Computed values

8-formula-unit CaTiO<sub>3</sub> perovskite supercell with 1 Y substituted for Ti and 1 F for O, most stable configuration found, fully relaxed, P1 symmetry, pseudocubic a ≤ b ≤ c, clamped single-domain values at 0 K by LDA (remark: the same calculation in r2SCAN+rVV10 missed its lab check; the cell is polar, so this may be a frozen ferroelectric's response; r2SCAN+rVV10 overestimates undoped CaTiO3's permittivity) → lowest principal static k-value 57.9, middle principal value of the diagonalised static permittivity tensor 68.7, static dielectric constant ε<sub>s</sub> (largest principal component) 84.9
perovskite SrTiO3 with 1 La for Sr and 1 Al for Ti in 4 formula units, lowest arrangement found, (001) film at +3% biaxial strain, space group P1, pseudocubic axes a ≤ b, single domain at 0 K and fixed strain by GGA-PBEsol (remark: the same calculation in r2SCAN+rVV10 missed its lab check; for one orientation of the dopants; the cell is polar, so this may be a frozen ferroelectric's response; omits the quantum motion that keeps real SrTiO3 non-polar) → lowest principal static k-value 45.7, middle principal value of the diagonalised static permittivity tensor 73.5, static dielectric constant ε<sub>s</sub> (largest principal component) 89.5
Ba-doped SrTiO<sub>3</sub> perovskite (4 Ba replacing Sr per 8 f.u.), one quasi-random cell, (110) film at +2% biaxial strain, space group Cc, pseudocubic axes a ≤ b, single domain at 0 K and fixed strain by LDA (remark: the same calculation in r2SCAN+rVV10 missed its lab check; for one orientation of the dopants; the cell is polar, so this may be a frozen ferroelectric's response; omits the quantum motion that keeps real SrTiO3 non-polar) → lowest principal static k-value 43.7, middle principal value of the diagonalised static permittivity tensor 133, static dielectric constant ε<sub>s</sub> (largest principal component) 176
perovskite SrTiO3 with 1 Ba for Sr in 8 formula units, stress-free, space group P1, pseudocubic axes a ≤ b ≤ c, single domain at 0 K and fixed strain by LDA (remark: the same calculation in r2SCAN+rVV10 missed its lab check; a very soft mode makes the permittivity uncertain along one axis; functionals disagree over twofold along one direction; functionals disagree on how polar it is; the cell is polar, so this may be a frozen ferroelectric's response; omits the quantum motion that keeps real SrTiO3 non-polar) → lowest principal static k-value 970, middle principal value of the diagonalised static permittivity tensor 1300, static dielectric constant ε<sub>s</sub> (largest principal component) 1440
Ba-doped SrTiO<sub>3</sub> perovskite (5 Ba replacing Sr per 8 f.u.), one quasi-random cell, stress-free, space group Cm, pseudocubic axes a ≤ b ≤ c, single domain at 0 K and fixed strain by GGA-PBEsol (remark: the same calculation in r2SCAN+rVV10 missed its lab check; functionals disagree over twofold along one direction; the cell is polar, so this may be a frozen ferroelectric's response; omits the quantum motion that keeps real SrTiO3 non-polar) → lowest principal static k-value 53.5, middle principal value of the diagonalised static permittivity tensor 110, static dielectric constant ε<sub>s</sub> (largest principal component) 112
anatase TiO2 with 2 Al for Ti and 1 O vacancy in 8 formula units, lowest arrangement found, (001) film at +2% biaxial strain, space group P-1, the ideal anatase cell's axes a ≤ b, single domain at 0 K and fixed strain by LDA (remark: the same calculation in r2SCAN+rVV10 missed its lab check) → lowest principal static k-value 14.3, middle principal value of the diagonalised static permittivity tensor 19.9, static dielectric constant ε<sub>s</sub> (largest principal component) 25.1
Ge-doped rutile TiO<sub>2</sub> (1 Ge replacing Ti in 8 formula units), (101)-oriented film, in-plane lattice fixed to that of SnO<sub>2</sub>, space group P1, axes as in undistorted rutile, single-domain state at 0 K, strain held fixed by LDA (remark: the same calculation in r2SCAN+rVV10 missed its lab check; the cell is polar, so this may be a frozen ferroelectric's response; undoped rutile TiO2 comes out much too soft) → lowest principal static k-value 52.6, middle principal value of the diagonalised static permittivity tensor 62.0, static dielectric constant ε<sub>s</sub> (largest principal component) 89.8
Ba-doped SrZrO<sub>3</sub> perovskite (2 Ba replacing Sr per 8 f.u.), one quasi-random atomic arrangement, lattice vectors frozen at their stress-free values, symmetry P21/m, pseudo-cubic axes a, b, c from shortest to longest, one domain at 0 K by LDA (remark: the same calculation in r2SCAN+rVV10 missed its lab check) → lowest principal static k-value 31.8, middle principal value of the diagonalised static permittivity tensor 38.3, static dielectric constant ε<sub>s</sub> (largest principal component) 39.8
rutile-phase TiO<sub>2</sub> containing 1 Sc and 1 P in place of Ti atoms per 8 formula units, minimum-energy arrangement among those tried, cell and ions relaxed to zero stress, Cm, a ≤ b along the undistorted rutile axes, single-domain state, fixed cell, 0 K by GGA-PBEsol (remark: the same calculation in r2SCAN+rVV10 missed its lab check; a very soft mode makes the permittivity uncertain along one axis; the cell is polar, so this may be a frozen ferroelectric's response; undoped rutile TiO2 comes out much too soft) → lowest principal static k-value 83.6, middle principal value of the diagonalised static permittivity tensor 131, static dielectric constant ε<sub>s</sub> (largest principal component) 193
rutile TiO2 with 1 Be for Ti and 1 W for Ti in 8 formula units, lowest arrangement found, stress-free, space group P1, the ideal rutile cell's axes a ≤ b, single domain at 0 K and fixed strain by r²SCAN+rVV10 with PBEsol's Born charges and ε∞ (remark: this method missed its lab check; the rutile cell is partly reconstructed; the cell is polar, so this may be a frozen ferroelectric's response; undoped rutile TiO2 comes out much too soft) → lowest principal static k-value 42.4, middle principal value of the diagonalised static permittivity tensor 55.2, static dielectric constant ε<sub>s</sub> (largest principal component) 67.3
TiO<sub>2</sub> in the rutile structure, (101) film strained 50% of the way to the lattice of WO2, space group P1, the ideal rutile cell's axes, single domain at 0 K and fixed strain by r²SCAN+rVV10 with PBEsol's Born charges and ε∞ (remark: this method missed its lab check; its symmetry isn't settled; undoped rutile TiO2 comes out much too soft) → lowest principal static k-value 125, middle principal value of the diagonalised static permittivity tensor 177, static dielectric constant ε<sub>s</sub> (largest principal component) 358
rutile-type TiO<sub>2</sub> with 1 substitutional Al on the Ti sublattice and 1 interstitial H per 8-formula-unit cell, (110) film, +2% biaxial misfit strain, most stable of the configurations tested, P1 phase, ideal rutile frame with a ≤ b, mechanically clamped single domain at 0 K by r²SCAN+rVV10 with PBEsol's Born charges and ε∞ (remark: this method missed its lab check; the cell is polar, so this may be a frozen ferroelectric's response; undoped rutile TiO2 comes out much too soft) → lowest principal static k-value 80.9, middle principal value of the diagonalised static permittivity tensor 105, static dielectric constant ε<sub>s</sub> (largest principal component) 540
Si-doped rutile TiO<sub>2</sub> (2 Si replacing Ti in 8 formula units), monodomain at 0 K under constant strain, modeled by a single stress-free quasirandom cell in Cm, axes of the ideal rutile parent with a ≤ b by GGA-PBEsol (remark: the same calculation in r2SCAN+rVV10 missed its lab check; a very soft mode makes the permittivity uncertain along one axis; the cell is polar, so this may be a frozen ferroelectric's response; undoped rutile TiO2 comes out much too soft) → lowest principal static k-value 52.5, middle principal value of the diagonalised static permittivity tensor 62.8, static dielectric constant ε<sub>s</sub> (largest principal component) 560
perovskite SrTiO3 with 6 Sn for Ti in 8 formula units, one quasi-random cell, stress-free, space group P21, pseudocubic axes a ≤ b ≤ c, single domain at 0 K and fixed strain by LDA (remark: the same calculation in r2SCAN+rVV10 missed its lab check; omits the quantum motion that keeps real SrTiO3 non-polar) → lowest principal static k-value 20.3, middle principal value of the diagonalised static permittivity tensor 24.8, static dielectric constant ε<sub>s</sub> (largest principal component) 25.4
Sn-doped rutile TiO<sub>2</sub> (1 Sn replacing Ti in 8 formula units), (101)-oriented film fully strained on IrO<sub>2</sub>, P-1 symmetry, axes of the ideal rutile cell, monodomain at 0 K and fixed strain by GGA-PBEsol (remark: the same calculation in r2SCAN+rVV10 missed its lab check; for one orientation of the dopants; undoped rutile TiO2 comes out much too soft) → lowest principal static k-value 153, middle principal value of the diagonalised static permittivity tensor 232, static dielectric constant ε<sub>s</sub> (largest principal component) 348
rutile TiO<sub>2</sub> supercell (16 formula units) containing 1 oxygen vacancy and 2 Al substituting for Ti, lowest arrangement found, (001) film clamped to the lattice of RuO2, space group Fmm2, the ideal rutile cell's axes a ≤ b, single domain at 0 K and fixed strain by LDA (remark: the same calculation in r2SCAN+rVV10 missed its lab check; the rutile cell can't hold a distortion that may lower it; functionals disagree over twofold along one direction; functionals disagree on whether it's polar; the cell is polar, so this may be a frozen ferroelectric's response; undoped rutile TiO2 comes out much too soft) → lowest principal static k-value 59.9, middle principal value of the diagonalised static permittivity tensor 71.2, static dielectric constant ε<sub>s</sub> (largest principal component) 266
TiO<sub>2</sub> in the rutile structure, monodomain C2/m phase under (110) epitaxial strain of -3%, referred to ideal rutile axes a ≤ b, fixed-strain response at 0 K by LDA (remark: the same calculation in r2SCAN+rVV10 missed its lab check; functionals give different space groups; undoped rutile TiO2 comes out much too soft) → lowest principal static k-value 43.2, middle principal value of the diagonalised static permittivity tensor 78.3, static dielectric constant ε<sub>s</sub> (largest principal component) 104
rutile TiO2 with 1 Al for Ti and 1 Ta for Ti in 8 formula units, lowest arrangement found, (110) film at -2% biaxial strain, space group Cm, the ideal rutile cell's axes a ≤ b, single domain at 0 K and fixed strain by GGA-PBEsol (remark: the same calculation in r2SCAN+rVV10 missed its lab check; for one orientation of the dopants; the cell is polar, so this may be a frozen ferroelectric's response; undoped rutile TiO2 comes out much too soft) → lowest principal static k-value 39.0, middle principal value of the diagonalised static permittivity tensor 56.0, static dielectric constant ε<sub>s</sub> (largest principal component) 94.5
perovskite LaAlO3, (111) film at 0% biaxial strain, space group C2/c, pseudocubic axes a ≤ b ≤ c, single domain at 0 K and fixed strain by r²SCAN+rVV10 with PBEsol's Born charges and ε∞ (remark: not checked against measurements; its symmetry isn't settled) → lowest principal static k-value 25.3, middle principal value of the diagonalised static permittivity tensor 26.0, static dielectric constant ε<sub>s</sub> (largest principal component) 27.6
rutile TiO2 with 2 Al for Ti and 1 O vacancy in 8 formula units, lowest arrangement found, (001) film clamped to the lattice of RuO2, space group Cm, the ideal rutile cell's axes a ≤ b, single domain at 0 K and fixed strain by LDA (remark: the same calculation in r2SCAN+rVV10 missed its lab check; undoped rutile TiO2 comes out much too soft) → lowest principal static k-value 27.8, middle principal value of the diagonalised static permittivity tensor 40.1, static dielectric constant ε<sub>s</sub> (largest principal component) 63.7
Hf-doped SrTiO<sub>3</sub> perovskite (1 Hf replacing Ti per 4 f.u.), (001) film coherently strained to SrRuO<sub>3</sub>, space group P1, pseudocubic axes a ≤ b, single domain, 0 K, constant strain by GGA-PBEsol (remark: the same calculation in r2SCAN+rVV10 missed its lab check; functionals give different space groups; for one orientation of the dopants; the cell is polar, so this may be a frozen ferroelectric's response; omits the quantum motion that keeps real SrTiO3 non-polar) → lowest principal static k-value 43.6, middle principal value of the diagonalised static permittivity tensor 570, static dielectric constant ε<sub>s</sub> (largest principal component) 630
CaTiO<sub>3</sub> crystallized in a perovskite lattice, (001)-oriented film under +1% epitaxial strain, P21 symmetry, pseudocubic axes a ≤ b, monodomain at 0 K and fixed strain by LDA (remark: the same calculation in r2SCAN+rVV10 missed its lab check; a very soft mode makes the permittivity uncertain normal to the film; functionals disagree on how polar it is; the cell is polar, so this may be a frozen ferroelectric's response; its symmetry isn't settled; r2SCAN+rVV10 overestimates undoped CaTiO3's permittivity) → lowest principal static k-value 124, middle principal value of the diagonalised static permittivity tensor 1770, lower bound on the highest principal static permittivity 2500
indium-doped TiO<sub>2</sub> anatase (2 In in place of titanium and 1 vacant oxygen site in 12 formula units), lowest-energy arrangement identified, zero stress, space group P1, ideal anatase setting with a ≤ b, monodomain, clamped (constant-strain) response at 0 K by GGA-PBEsol (remark: the same calculation in r2SCAN+rVV10 missed its lab check) → lowest principal static k-value 21.6, middle principal value of the diagonalised static permittivity tensor 39.5, static dielectric constant ε<sub>s</sub> (largest principal component) 43.0
anatase TiO<sub>2</sub> with 1 Ti replaced by Hf in a supercell of 8 formula units, (101) film at -2% biaxial strain, space group Cm, the ideal anatase cell's axes, single domain at 0 K and fixed strain by GGA-PBEsol (remark: the same calculation in r2SCAN+rVV10 missed its lab check; the cell is polar, so this may be a frozen ferroelectric's response) → lowest principal static k-value 23.0, middle principal value of the diagonalised static permittivity tensor 45.3, static dielectric constant ε<sub>s</sub> (largest principal component) 74.2
perovskite SrHfO<sub>3</sub> with 1 substitutional Al_Hf and 1 interstitial H in 8 formula units, most stable configuration found, fully relaxed, P1 symmetry, pseudocubic a ≤ b ≤ c, clamped single-domain values at 0 K by r²SCAN+rVV10 with PBEsol's Born charges and ε∞ (remark: this method missed its lab check) → lowest principal static k-value 23.0, middle principal value of the diagonalised static permittivity tensor 24.5, static dielectric constant ε<sub>s</sub> (largest principal component) 36.4
rutile TiO<sub>2</sub> supercell (8 formula units) containing 1 oxygen vacancy and 1 Mg substituting for Ti, most stable configuration found, (101)-oriented film coherently strained on SnO<sub>2</sub>, P1 symmetry, axes of the ideal rutile cell, monodomain, 0 K, fixed strain by LDA (remark: the same calculation in r2SCAN+rVV10 missed its lab check; for one orientation of the dopants; the cell is polar, so this may be a frozen ferroelectric's response; undoped rutile TiO2 comes out much too soft) → lowest principal static k-value 61.3, middle principal value of the diagonalised static permittivity tensor 68.7, static dielectric constant ε<sub>s</sub> (largest principal component) 152